triclinic Ag2F8NaRh (space group P-1) by DFT-r2SCAN -> distance between the nearest rhodium and fluorine atoms 1.91 Å, distance between the nearest silver and fluorine atoms 2.16 Å, distance between the nearest sodium and fluorine atoms 2.16 Å
orthorhombic At2Li5N (space group Immm) by DFT-r2SCAN -> elastic constant C11 58.4 GPa, elastic constant C12 16.0 GPa, elastic constant C13 7.0 GPa, elastic constant C22 37.0 GPa, elastic constant C23 14.0 GPa, elastic constant C33 37.7 GPa